| crystal | system | theory | remark | result |
|---|---|---|---|---|
| non-crystalline In–Ga–Zn oxide with [In]:[Ga]:[Zn] = 1:4:1 | Zn atom (bonded to 5 O at 1.94 to 2.48 Å), undefected host, quenched structure no. 4 | HSE06 on r2SCAN geometries | such values missed their lab check; a learned potential made the glass | ⁶⁷Zn quadrupolar coupling constant C_Q 22.0 MHz |
| amorphous Ga-Zn-O with Ga:Zn = 1:2 | Zn atom (bonded to 4 O; 3.97 Å from the defect) at an O vacancy holding one H (charge +1; as H on metal; the missing O was bonded to 2 Ga and 1 Zn; nearest metals Zn at 1.9 Å, Ga at 2.0 Å, Ga at 2.4 Å, Zn at 3.2 Å and Ga at 3.3 Å) | LAK on r2SCAN geometries | such values missed their lab check; a learned potential made the glass | ⁶⁷Zn quadrupolar coupling constant C_Q 18.9 MHz |
| non-crystalline In–Ga–Zn oxide with [In]:[Ga]:[Zn] = 1:1:2 | Zn atom (bonded to 4 O at 1.90 to 2.13 Å), undefected host, quenched structure no. 8 | HSE06 on r2SCAN geometries | such values missed their lab check; a learned potential made the glass | ⁶⁷Zn quadrupolar coupling constant C_Q 30.7 MHz |
| amorphous In-Zn-O with In:Zn = 1:2 | Zn atom (neighbours O at 1.89, 1.96, 1.99 and 2.00 Å; nearest metal Zn at 2.92 Å; 2.22 Å from the defect) at an O vacancy (charge +2; the missing O was bonded to 2 In and 2 Zn; nearest metals Zn at 2.2 Å, In at 2.5 Å, In at 2.6 Å, Zn at 2.7 Å and Zn at 3.1 Å) | HSE06 on r2SCAN geometries | such values missed their lab check; a learned potential made the glass | ⁶⁷Zn quadrupolar coupling constant C_Q 22.5 MHz; electric field gradient asymmetry parameter 0.58 |
| non-crystalline In–Ga–Zn oxide with [In]:[Ga]:[Zn] = 1:3:6 | Zn atom (bonded to 4 O; 2.00 Å from the defect) at an O vacancy (charge +2; the missing O was bonded to 1 In and 3 Zn; nearest metals Zn at 2.0 Å, Zn at 2.0 Å, In at 2.4 Å, Zn at 2.5 Å and Zn at 2.9 Å) | r2SCAN | such values missed their lab check; a learned potential made the glass | ⁶⁷Zn quadrupolar coupling constant C_Q -20.1 MHz; electric field gradient asymmetry parameter 0.83 |
| amorphous Ga-Zn-O with Ga:Zn = 2:1 | Zn atom (bonded to 4 O at 1.90 to 2.04 Å), undefected host, quenched structure no. 7 | r2SCAN | such values missed their lab check; a learned potential made the glass | ⁶⁷Zn quadrupolar coupling constant C_Q 24.8 MHz; electric field gradient asymmetry parameter 0.06 |
| amorphous In-Zn-O with In:Zn = 1:1 | Zn atom (bonded to 4 O; 3.28 Å from the defect) at an O vacancy (charge +2; the missing O was bonded to 1 In and 3 Zn; nearest metals In at 1.9 Å, Zn at 2.2 Å, Zn at 2.6 Å, Zn at 3.0 Å and Zn at 3.3 Å) | HSE06 on r2SCAN geometries | such values missed their lab check; a learned potential made the glass; includes a lasting rearrangement of the glass | ⁶⁷Zn quadrupolar coupling constant C_Q 17.0 MHz |
| amorphous In-Ga-Zn oxide (In:Ga:Zn = 2:1:1) | Zn atom (bonded to 5 O; to 4 O without the defect; 3.49 Å from the defect) at an O vacancy (charge 0; the missing O was bonded to 1 In and 2 Ga; nearest metals Ga at 1.1 Å, Ga at 1.7 Å, In at 2.6 Å, In at 3.0 Å and Zn at 3.3 Å) | HSE06 on r2SCAN geometries | such values missed their lab check; a learned potential made the glass | ⁶⁷Zn quadrupolar coupling constant C_Q -32.1 MHz |